compound; space group; functional; shear modulus [GPa]; Young's modulus [GPa]
SmInS3; Pmc21; r²SCAN; 32; 83